formula, space group, case, method, remark, result, measured
wurtzite GaP, P63mc, -, GLLB-SC, -, harmonic mean of the directional hole effective masses 0.302 mₑ, "GaP (cubic, F-43m): hole mass 0.6 m_e"
Cs₄Au₂BiP, #38, -, PBEsol, -, harmonic mean of the directional hole effective masses 0.884 mₑ; Voigt–Reuss–Hill shear modulus 4.94 GPa; E_Hill 13.42 GPa; Poisson's ratio νH in the Hill approximation 0.359; polycrystalline longitudinal sound velocity 1.882 km/s, -
Be₂Ge₂P₃As, #5, -, LDA, -, harmonic mean of the directional hole effective masses 0.240 mₑ, -
Rb₃K₂AuSb₂, #166, -, r2SCAN, -, harmonic mean of the directional hole effective masses 0.938 mₑ, -
IrTaO₄, #13, -, AM05, -, harmonic mean of the directional hole effective masses 1.593 mₑ, -
LuGe₃O₆H₃, #160, -, r2SCAN, -, harmonic mean of the directional hole effective masses 3.244 mₑ, -
Ag₂ZnSiS₂Te₂, #8, -, PBEsol, doubtful, harmonic mean of the directional hole effective masses 0.466 mₑ, -
potassium peroxide, #64, uniaxial strain ε = -1.5% along [100], r2SCAN, doubtful, harmonic mean of the directional hole effective masses 5.157 mₑ, -
Cs₂NaLi₂Br₅, #1, uniaxial strain ε = +3% along [100], TASK, -, harmonic mean of the directional hole effective masses 2.493 mₑ, -
C₁₂H₄F₄Cl₂Se₂, #2, uniaxial strain ε = -1% along [010], r²SCAN+D3(BJ), doubtful, harmonic mean of the directional hole effective masses 1.030 mₑ, -
FrMnBi, P4/nmm, -, PBEsol, -, harmonic mean of the directional hole effective masses 0.727 mₑ; Voigt–Reuss–Hill shear modulus 10.36 GPa; E_Hill 24.96 GPa; maximum site-projected spin moment 3.898 Bohr magnetons; orbital moment m_orb of the most strongly magnetic element 0.103 Bohr magnetons, -
C₄H₅N₂O₃P, #14, -, r2SCAN, doubtful, harmonic mean of the directional hole effective masses 2.856 mₑ, -
AgZnAlSe3, Cm, Cm order with 57% unlike pairs, r2SCAN, -, harmonic mean of the directional hole effective masses 0.948 mₑ; energy relative to the Cm ordering with 71% unlike pairs 11.21 meV/atom, -
Ge₂H₆O₂S, #63, uniaxial strain ε = -0.75% along [010], MS0, -, harmonic mean of the directional hole effective masses 1.638 mₑ, -
GeH3BCl5NSi, P21/m, at 1 GPa, r²SCAN+rVV10, -, harmonic mean of the directional hole effective masses 2.250 mₑ, -
C6H14N8NiO2, P21/c, at 8 GPa, rev-vdW-DF2, doubtful, harmonic mean of the directional hole effective masses 3.593 mₑ, -